Calculated properties

r2SCAN run on monoclinic InGaAl₂O₆ [C2/c, #15] finished: energy above hull = 104 meV/atom, cohesive energy = 5.48 eV/atom, density = 4.79 g/cm³
r2SCAN run on monoclinic CaNiOTe [P2₁/m, #11] finished: energy above hull = 198 meV/atom, cohesive energy = 4.47 eV/atom, density = 5.45 g/cm³, formation energy with spin-orbit coupling = -1.506 eV/atom